Within RPBE, the Ta-terminated rock-salt TaN(111) / hcp Ru(0001) junction (listed bottom to top, common cell with 3:4 surface unit cells, peak strain 0.2%, successive crystals' close-packed directions rotated 30°) (remark: the same calculation in r2SCAN missed its lab check; an idealized interface) is found to have a work of adhesion between TaN (bottom) and Ru (top) of 5.04 J m⁻². Within transition-state theory on r2SCAN+rVV10, dichlorobis(cyclopentadienyl)hafnium adsorbed on TiN(111), with a full layer of O in the places of the next N, and H on one O in three (0.93 nm² cell, gas at 10 Pa) (remark: not checked against measurements) is found to have a log10 θ_mol,eq (fractional, non-reactive) at 250 °C of -4.6. Within detailed balance with unit sticking on rev-vdW-DF2, CH₃I adsorption on Ni-terminated δ-Ni₂Si(100), axes ordered b < a < c (remark: this method missed its lab check on binding energies) is found to have a log₁₀ of the desorption rate coefficient in s⁻¹ at 200 °C of 4.0, a log₁₀ of the desorption rate coefficient in s⁻¹ at 300 °C of 5.9 and a log₁₀ of the desorption rate coefficient in s⁻¹ at 400 °C of 7.3. a polar o-phase (Pca21) ZrO₂ (101) film with 4 layers of metal ions and vacuum on both sides (3 adsorbed H₂O per face in a 37 Å² cell, negative face given 1 H⁺ taken from the positive face, polar direction c) was studied in r2SCAN+rVV10 (remark: not checked against measurements), where its average length of the bond from H₂O to its 1 coordinating metal ion at the negative polar termination equals 2.37 Å and its average QTAIM charge of H₂O with 1 cation neighbor at the surface with negative polarization charge equals 0.00 e. An O atom (bonded to 3 In and 1 Zn; 3.74 Å from the defect) at interstitial H (charge -1; as H on metal; nearest metals Zn at 1.7 Å, In at 2.0 Å, In at 3.0 Å, Zn at 3.1 Å and In at 3.5 Å) in amorphous 5:1:3 indium-gallium-zinc oxide was studied in r2SCAN (remark: such values missed their lab check; a learned potential made the glass; usually not the lowest form at this charge), where its electric quadrupole coupling constant C_Q of the O-17 nucleus equals 1.00 MHz and its electric field gradient asymmetry parameter equals 0.14. Within optB88-vdW//r2SCAN+rVV10, the reaction [C2F3O2]* + Ru(tmm)(CO)3 → [C2F3O2]Ru(tmm)(CO)2* + CO (Ru(tmm)(CO)3 = tricarbonyl(trimethylenemethane)ruthenium) at a full inhibitor layer of CF3COOH (bound by CF3COOH → C2O2F3* + ½ H2; 6.3 per nm²), less one molecule per cell, on bare Ru(0001) (1.57 nm² cell) (remark: not checked against measurements; the separated products may be too high) is found to have a reaction energy to the fully separated products, referenced to the separated reactants of 2.06 eV. Within HSE06, Co replacing Hf in monoclinic HfO₂ (M_tot = 4 μ_B at q = -1, M_tot = 3 μ_B at q = -2) (remark: such values missed their lab check) is found to have an E_rel (q = -1, from the q = -2 geometry) of 0.94 eV, a mean number of phonons emitted (Huang–Rhys factor) on relaxing in charge state -1 from the charge -2 geometry of 19, a ħω_eff, charge state q = -1, along the -1/-2 configuration coordinate of 41 meV, an E_rel (q = -2, from the q = -1 geometry) of 0.99 eV, a mean number of phonons emitted (Huang–Rhys factor) on relaxing in charge state -2 from the charge -1 geometry of 21 and a ħω_eff, charge state q = -2, along the -1/-2 configuration coordinate of 39 meV. GaAs (F-43m) with N on 3.12% of the As sites (6.9×10²⁰ cm⁻³) (periodic array of neutral dopants, at the undoped r2SCAN lattice) was studied in r2SCAN, where its mean normal strain (ε_xx + ε_yy + ε_zz)/3 on freeing the cell equals -0.647 % and its dopant lattice expansion coefficient β = (Δa/a)/N equals -9.43 Å³.